fourth transition state in the aqueous oxidation of the Ge-Si bond of Ge(SiH3)F2-SiH3 (a cluster model of SiGe) by HO2⁻, 3 further explicit waters, etchant at 1 mol/L, multistep oxidation; at this point: Ge-O forms and O-O breaks by B3LYP-D4/C-PCM => Ge–Si(leaving group) distance 4.718 angstrom, imaginary frequency magnitude 424 cm⁻¹, germanium–oxygen separation along the forming bond 2.620 angstrom, angle between the incoming and leaving groups at the reaction center 24 degrees
transition state in the aqueous cleavage of the Ge-Si bond of Ge(SiH3)(OH)2-SiH3 (a cluster model of SiGe) by HF, 1 further explicit water, etchant at 1 mol/L, direct path with no adduct; at this point: Ge-F forms, Ge-Si breaks and H transfer by B3LYP-D4/C-PCM => Ge–Si(leaving group) distance 2.770 angstrom, imaginary frequency magnitude 1087 cm⁻¹, germanium–fluorine separation along the forming bond 2.741 angstrom, angle between the incoming and leaving groups at the reaction center 66 degrees
the transition state in the aqueous oxidation of the Ge-Si bond of Ge(SiH3)3-SiH3 (a cluster model of SiGe) by H2O2 with HCl, 3 further explicit waters, etchant at 1 mol/L, its parts already together, one-step oxidation; at this point: Ge-O forms, Si-O forms, Ge-Si breaks, O-O breaks and H transfer by B3LYP-D4/C-PCM => Ge–Si(leaving group) distance 2.500 angstrom, imaginary frequency magnitude 584 cm⁻¹, germanium–oxygen separation along the forming bond 2.653 angstrom, angle between the incoming and leaving groups at the reaction center 50 degrees
aqueous Ge(OH)2-Si on an edge of a ten-atom cage cut from silicon and capped with H, as on a (100) face, with Si elsewhere, before any attack on the bond shown by the dash by B3LYP-D4/C-PCM => Ge–Si(leaving group) distance 2.410 angstrom
first intermediate in the aqueous oxidation of the Ge-Si bond of Ge(OH)F2-SiH3 (a cluster model of SiGe) by peracetic acid, 3 further explicit waters, etchant at 1 mol/L, multistep oxidation; at this point: with the bond broken and nothing in its place by B3LYP-D4/C-PCM => Ge–Si(leaving group) distance 3.947 angstrom
intermediate 2 for water attack cleaving the Ge–Si bond of Ge(SiH3)(OH)F–SiH3, a cluster model of SiGe, in aqueous solution, 3 further explicit waters, in pure water, associative path; at this point: with the bond broken and a new group on the center by B3LYP-D4/C-PCM => Ge–Si(leaving group) distance 4.153 angstrom
the second transition state in the aqueous cleavage of the Ge-Si bond of Ge(SiH3)(OH)2-SiH3 (a cluster model of SiGe) by OH⁻, 2 further explicit waters, etchant at 1 mol/L, associative path; at this point: Ge-Si breaks by B3LYP-D4/C-PCM => Ge–Si(leaving group) distance 3.462 angstrom, imaginary frequency magnitude 30 cm⁻¹